Calculated properties

Task: estimate the DD-RSH-CAM result for C on Si's site in Si2ON2 (space group Cmc21) (remark: the host's gap may be too wide).
Answer: (−2/0) thermodynamic transition level above the valence band edge 6.21 eV and (−2/0) thermodynamic transition level below the conduction band edge 1.90 eV

Task: estimate the G₀W₀@r²SCAN + r²SCAN relaxation energies result for P on F's site in CaF2 (space group Fm-3m) (remark: the host's gap may be too narrow; not converged with the cell's size; not checked against measurements).
Answer: (+1/+2) thermodynamic transition level above the valence band edge 5.81 eV, (0/+1) thermodynamic transition level above the valence band edge 6.70 eV, acceptor ionization energy (−1/0) 7.36 eV and (−2/−1) thermodynamic transition level above the valence band edge 8.79 eV

Task: estimate the r2SCAN result for substitutional Au (Au_Ge) in diamond-cubic germanium (space group Fd-3m) (spin-polarized, total moment 0 μB at charge state -1 and 1 μB at charge state -2) (remark: the spin is unsure; one charge would lose its carrier to a band; this method missed its lab check).
Answer: (−2/−1) thermodynamic transition level above the valence band edge 0.50 eV and (−2/−1) thermodynamic transition level below the conduction band edge -0.05 eV
In experiments on Ge (Fd-3m), the defect level above the valence band is 0.15 eV (for Au, acceptor, second Au level) and the defect level below the conduction band is 0.2 eV (for Au, acceptor, second level).

Task: estimate the DD-r²SCAN result for Ru at an interstitial site (Ru_i) in α-alumina (spin-polarized, total moment 1 μB at charge state -1 and 0 μB at charge state -2) (remark: one charge is never the lowest (negative U)).
Answer: (−2/−1) thermodynamic transition level above the valence band edge 7.67 eV and (−2/−1) thermodynamic transition level below the conduction band edge 2.48 eV

Q: What does HSE06 give for Rh on Mo's site in free-standing monolayer 2H-MoSe2 (remark: such values missed their lab check)?
A: The acceptor ionization energy (−1/0) is 1.50 eV, the (−1/0) thermodynamic transition level below the conduction band edge is 0.48 eV and the defect level ε(0/-1) with respect to the vacuum level is -4.23 eV.

Q: What does HSE06 give for Se substituting for O (Se_O) in monoclinic hafnium oxide (energetically preferred configuration in each charge state) (remark: not checked against measurements)?
A: The (0/+2) thermodynamic transition level above the valence band edge is 2.28 eV, the pressure derivative of the (+2/0) level position above the valence-band maximum is -10 meV/GPa and the pressure derivative of the (+2/0) level depth below the conduction-band minimum is 10 meV/GPa.

Q: What does rev-vdW-DF2 give for vanadium on Mo's site in free-standing monolayer MoS2 (2H) under 4% biaxial tension (remark: such values missed their lab check)?
A: The acceptor ionization energy (−1/0) is 0.45 eV, the (−1/0) thermodynamic transition level below the conduction band edge is 0.45 eV and the defect level ε(0/-1) with respect to the vacuum level is -5.49 eV.

Q: What does r²SCAN with HSE06 band edges give for P at an interstitial site (P_i) in HZO (space group Cmmm) (remark: a lower state may be missing; the host's gap may be too narrow)?
A: The (−1/+3) thermodynamic transition level above the valence band edge is 3.77 eV and the (−1/+3) thermodynamic transition level below the conduction band edge is 1.53 eV.

Task: estimate the HSE06 result for substrate-free 1L-InSe with one adsorbed K atom (remark: a shallow level, mostly set by the cell's size; depends on the cell's size; such values missed their lab check).
Answer: (0/+1) thermodynamic transition level above the valence band edge 1.91 eV, donor ionization energy (0/+1) 0.36 eV and defect level ε(+1/0) with respect to the vacuum level -4.52 eV

Task: estimate the HSE06 result for S substituting for C (S_C) in zinc blende silicon carbide (remark: a less sure level; may be too deep).
Answer: (+1/+2) thermodynamic transition level above the valence band edge 1.91 eV, (+1/+2) thermodynamic transition level below the conduction band edge 0.32 eV, (0/+1) thermodynamic transition level above the valence band edge 2.21 eV and donor ionization energy (0/+1) 0.02 eV
As measured, SiC (4H, P63mc) has a defect level below the conduction band of 275 meV (for S, donor, shallower level, assigned to hexagonal site, Hall effect) and a defect level below the conduction band of 410 meV (for S, donor, deeper level, assigned to cubic site, Hall effect).

Task: estimate the DD-RSH-CAM result for B substituting for Ti (B_Ti) in rutile titanium dioxide (remark: this method missed its lab check).
Answer: (+2/+3) thermodynamic transition level above the valence band edge 1.21 eV, (+2/+3) thermodynamic transition level below the conduction band edge 2.86 eV, (−1/+2) thermodynamic transition level above the valence band edge 1.34 eV and (−1/+2) thermodynamic transition level below the conduction band edge 2.74 eV

Task: estimate the DD-RSH-CAM result for La substituting for Al (La_Al) in rhombohedral aluminum fluoride (remark: less sure for a partly filled d or f shell; the carriers may be the host's own; a charge may not be stable; the host's gap may be too wide).
Answer: (+1/+2) thermodynamic transition level above the valence band edge 3.36 eV and (+1/+2) thermodynamic transition level below the conduction band edge 12.16 eV

Task: estimate the DD-RSH-CAM + a hydrogenic model with r²SCAN's band mass result for B substituting for Si (B_Si) in zinc blende GeSi (remark: this method missed its lab check).
Answer: acceptor ionization energy (−1/0) 0.03 eV and (−1/0) thermodynamic transition level below the conduction band edge 0.98 eV

Task: estimate the HSE06 result for substitutional Cu (Cu_Si) in silicon-I (energetically preferred configuration in each charge state) (remark: the spin is unsure).
Answer: (0/+1) thermodynamic transition level above the valence band edge 0.16 eV, pressure derivative of the (+1/0) level position above the valence-band maximum -2 meV/GPa and pressure derivative of the (+1/0) level depth below the conduction-band minimum -16 meV/GPa
Measurements on Si (Fd-3m) find a defect level above the valence band of 0.24 eV (for Cu, deep donor).

Q: What does r2SCAN give for interstitial O in amorphous In-Ga-O with an In/Ga atomic ratio of 2/1 (site that forms a peroxide in charge state 0, with one O bonded to Ga at 1.96 and 2.23 Å and the other to Ga at 1.96 Å and In at 2.28 Å) (remark: a learned potential made the glass; not checked against measurements, and a related check on crystals missed; one site in one model)?
A: The (−2/0) thermodynamic transition level above the valence band edge is 0.90 eV.

Q: What does r²SCAN+rVV10 + SOC give for C_Se in free-standing puckered monolayer SnSe (remark: one charge is never the lowest in HSE06 (negative U); an unsure charge correction; such values missed their lab check)?
A: The (−2/−1) thermodynamic transition level above the valence band edge is 0.85 eV, the (−2/−1) thermodynamic transition level below the conduction band edge is 0.45 eV and the defect level ε(-1/-2) with respect to the vacuum level is -3.79 eV.

Q: What does HSE06 give for Ti at an interstitial site (Ti_i) in cubic boron nitride (remark: a lower state may be missing; not converged with the cell's size; less sure for a partly filled d or f shell; a charge may not be stable; the host's gap may be too narrow; this method missed its lab check)?
A: The (0/+1) thermodynamic transition level above the valence band edge is 3.14 eV and the donor ionization energy (0/+1) is 2.65 eV.

Q: What does r²SCAN+rVV10 on r²SCAN geometries give for an Fe atom dissolved interstitially in amorphous SiO2 (averaged over cells with only the lowest-energy site of each counted) (remark: not checked against measurements; a learned potential made the glass)?
A: The (+1/+2) thermodynamic transition level above the valence band edge is 2.58 eV, the (0/+1) thermodynamic transition level above the valence band edge is 3.52 eV and the acceptor ionization energy (−1/0) is 5.24 eV.

Task: estimate the r²SCAN with HSE06 band edges result for Sn on C's site in B4C (space group Cm) (on the 2a site with 6 B neighbours at a mean 1.74 Å) (remark: a charge may not be stable; the host's gap may be too narrow).
Answer: (−2/0) thermodynamic transition level above the valence band edge 3.60 eV and (−2/0) thermodynamic transition level below the conduction band edge 0.20 eV

Q: What does HSE06 give for Si substituting for N (Si_N) in wurtzite aluminum nitride (space group P63mc) (spin-polarized, total moment 2 μB at charge state +3 and 3 μB at charge state +2) (remark: one charge is never the lowest (negative U); the spin is unsure)?
A: The (+2/+3) thermodynamic transition level above the valence band edge is 1.42 eV and the (+2/+3) thermodynamic transition level below the conduction band edge is 4.17 eV.

Q: What does G₀W₀@r²SCAN + r²SCAN relaxation energies give for interstitial Ta in beta-Si3N4 (space group P63/m) (remark: a lower state may be missing; spin-orbit coupling matters here, and is left out; less sure for a partly filled d or f shell; the host's gap may be too narrow; not converged with the cell's size; not checked against measurements)?
A: The acceptor ionization energy (−1/0) is 5.53 eV.

Task: estimate the DD-r²SCAN result for the Zn vacancy (V_Zn) in wurtzite zinc oxide (energetically preferred configuration in each charge state) (remark: not checked against measurements).
Answer: (−2/−1) thermodynamic transition level above the valence band edge 1.62 eV, pressure derivative of the (-1/-2) level position above the valence-band maximum -6 meV/GPa and pressure derivative of the (-1/-2) level depth below the conduction-band minimum 22 meV/GPa

Q: What does DD-RSH-CAM give for Ru at an interstitial site (Ru_i) in YAG (YAG) (remark: a lower state may be missing; less sure for a partly filled d or f shell; the host's gap may be too wide; this method missed its lab check)?
A: The (+4/+5) thermodynamic transition level above the valence band edge is 1.64 eV, the (+4/+5) thermodynamic transition level below the conduction band edge is 6.45 eV, the (+3/+4) thermodynamic transition level above the valence band edge is 2.34 eV, the (+3/+4) thermodynamic transition level below the conduction band edge is 5.75 eV, the (+2/+3) thermodynamic transition level above the valence band edge is 3.50 eV and the (+2/+3) thermodynamic transition level below the conduction band edge is 4.59 eV.

Task: estimate the HSE06 result for Cr substituting for Ba (Cr_Ba) in tetragonal perovskite barium titanate (remark: the perfect host is probably unstable at 0 K; less sure for a partly filled d or f shell; the host's gap is unsure; this method missed its lab check).
Answer: (+1/+3) thermodynamic transition level above the valence band edge 1.32 eV, (+1/+3) thermodynamic transition level below the conduction band edge 2.04 eV, (0/+1) thermodynamic transition level above the valence band edge 2.22 eV and donor ionization energy (0/+1) 1.14 eV

Task: estimate the HSE06 result for Se substitutional at the Sn site of freestanding single-layer 1T-SnSe2 (remark: one charge is never the lowest in HSE06 (negative U); an unsure charge correction; a charge is only barely stable; such values missed their lab check).
Answer: (+1/+2) thermodynamic transition level above the valence band edge 0.24 eV, (+1/+2) thermodynamic transition level below the conduction band edge 1.28 eV and defect level ε(+2/+1) with respect to the vacuum level -6.34 eV

Task: estimate the HSE06 result for isolated Sb adatom on an unsupported 1T-HfS2 monolayer (remark: such values missed their lab check).
Answer: (+1/+2) thermodynamic transition level above the valence band edge 0.84 eV, (+1/+2) thermodynamic transition level below the conduction band edge 1.34 eV, defect level ε(+2/+1) with respect to the vacuum level -6.21 eV, (0/+1) thermodynamic transition level above the valence band edge 1.58 eV, donor ionization energy (0/+1) 0.60 eV and defect level ε(+1/0) with respect to the vacuum level -5.48 eV

Task: estimate the dielectric-dependent range-separated hybrid r²SCAN result for nitrogen atom replacing selenium in a free-standing 2H-WSe2 monolayer (remark: a charge is only barely stable; such values missed their lab check).
Answer: (0/+1) thermodynamic transition level above the valence band edge 0.09 eV, donor ionization energy (0/+1) 2.48 eV and defect level ε(+1/0) with respect to the vacuum level -5.67 eV

Task: estimate the r²SCAN+rVV10 with HSE06 band edges result for La substituting for W (La_W) in tungstenite (tungsten disulfide) (space group P63/mmc) (remark: not converged with the cell's size; less sure for a partly filled d or f shell; a charge may not be stable; this method missed its lab check).
Answer: (−3/−2) thermodynamic transition level above the valence band edge 1.46 eV and (−3/−2) thermodynamic transition level below the conduction band edge 0.12 eV

Q: What does DD-PBE0 on r²SCAN geometries give for an La atom dissolved interstitially in amorphous Al2SiO5 (averaged over cells with only the lowest-energy site of each counted) (remark: not checked against measurements; a learned potential made the glass; charge or spin leaves the guest in some cells)?
A: The (0/+1) thermodynamic transition level above the valence band edge is 5.72 eV.

Task: estimate the rev-vdW-DF2 result for an adatom of F on free-standing monolayer SnS (puckered) (remark: such values missed their lab check).
Answer: (−1/+1) thermodynamic transition level above the valence band edge 0.48 eV, (−1/+1) thermodynamic transition level below the conduction band edge 1.03 eV and defect level ε(+1/-1) with respect to the vacuum level -4.31 eV

Task: estimate the r²SCAN with HSE06 band edges result for Fe substituting for Ti (Fe_Ti) in tetragonal perovskite lead titanate (remark: less sure for a partly filled d or f shell; the host's gap is unsure; this method missed its lab check).
Answer: (−1/+1) thermodynamic transition level above the valence band edge 0.38 eV, (−1/+1) thermodynamic transition level below the conduction band edge 2.68 eV, (−2/−1) thermodynamic transition level above the valence band edge 2.39 eV and (−2/−1) thermodynamic transition level below the conduction band edge 0.66 eV

Task: estimate the r²SCAN+rVV10 on r²SCAN geometries result for an Ru atom dissolved interstitially in amorphous Nb2O5 (averaged over cells with only the lowest-energy site of each counted) (remark: not checked against measurements; a learned potential made the glass; charge or spin leaves the guest in some cells; an electronic state is unsure).
Answer: (+1/+2) thermodynamic transition level above the valence band edge 2.36 eV